| crystal | symmetry | case | method | remark | result |
|---|---|---|---|---|---|
| Cd2ZnTe3 (cadmium zinc telluride) | I-4m2 | - | LDA+U | - | cell volume per atom 31 A^3/atom |
| PbSi5N8 | R-3m | +1.5% biaxial strain in the (0001) plane | DFT (PBE) | - | ⟨σ∥⟩ (tension positive) 8.485 GPa |
| Ti3MoSi4 (titanium molybdenum silicide) | Pm | - | DFT (PBEsol) | - | cell volume per atom 14 A^3/atom |
| FePdNi6 intermetallic | P4/mmm | - | PET-OMat-S (machine-learned potential) | - | bulk modulus K 187 GPa |
| ErCoAgB2 (erbium cobalt silver boride) | I-4m2 | - | MACE-MPA-0 (machine-learned potential) | without LO-TO splitting | highest-frequency Γ mode without LO–TO splitting 520 cm^-1 |
| MoAg intermetallic | Pm-3m | - | DFT (r2SCAN) | - | density of states within about 0.2 eV of the Fermi energy 1.252 states/eV per atom; relative energy E_rel (reference: P21/m structure) 613.8 meV/atom |
| Sn2Hg2S3Te | Pmmm | - | DFT (PBEsol) | - | density of states within about 0.2 eV of the Fermi energy 0.313 states/eV per atom |
| Cs2AuTlI6 (cesium gold thallium iodide) | P4/mmm | - | DFT (PBE) | - | formation energy from the elements -0.9 eV per atom |
| In2GeSiO7 | Cm | - | SevenNet-l3i5+D3(BJ) (machine-learned potential) | - | lowest ω_opt(Γ) (< 0 if imaginary) 97.93 cm^-1 |
| Cr3FeSi4 (chromium iron silicide) | R3 | +3.6% biaxial strain in the (0001) plane | DFT (PBE) | doubtful | E(ε) − E(0) 34.93 meV/atom |
| Ba2LaNbO6 | C2/m | - | SevenNet-0+D3(BJ) (machine-learned potential) | - | modulus of rigidity (Hill average) 38.99 GPa; E_VRH 105.5 GPa; Poisson's ratio νH in the Hill approximation 0.353; polycrystalline longitudinal sound velocity 5.305 km s⁻¹; shear sound speed (polycrystalline) 2.525 km s⁻¹; θD from the mean sound velocity 333.1 K |
| chalcopyrite copper gallium telluride | - | +0.75% uniaxial strain along [001] | DFT (PBE) | - | E(ε) − E(0) 0.206 meV/atom; uniaxial stress (tension positive) 0.331 GPa |